{"formula": "Li2AuSn", "sg": "F-43m", "case": "at 5 GPa", "xc": "PBE", "mean density of states in a window of roughly ±0.2 eV centred on EF [states/eV per atom]": 0.242, "mean magnitude of the group velocity on the Fermi surface [10⁵ m/s]": 10.82}
{"formula": "Mn4ZnO8", "sg": "C2/m", "case": "+1.6% biaxial strain in the (001) plane", "xc": "CHGNet 0.3.0 (machine-learned potential)", "total energy per atom referenced to zero strain [meV per atom]": 3.684, "mean in-plane stress σ∥ (positive = tensile) [GPa]": 3.010}
{"formula": "InS", "sg": "P6_3mc", "xc": "revPBE", "remark": "doubtful", "mean density of states in a window of roughly ±0.2 eV centred on EF [states/eV per atom]": 0.385}
{"formula": "WReSe4", "case": "sheet, +1.2% biaxial strain in its plane", "xc": "r2SCAN", "average nearest-neighbor distance ⟨dNN⟩ [Å]": 2.526, "thickness d from the bottommost to the topmost atom [Å]": 3.670, "shortest Re–neighbor distance in the first coordination shell [Å]": 2.503, "longest Re bond length in the first coordination shell [Å]": 2.819}